DFT (PBEsol) run on PtPdNi2 (R3m), (11-20) surface, 4.0 Å film finished: electron work function = 4.91 eV
HSE06 hybrid DFT run on intermetallic IrRh(100) surface (Pmmn), 12.1 Å thick layer finished: electron work function = 4.53 eV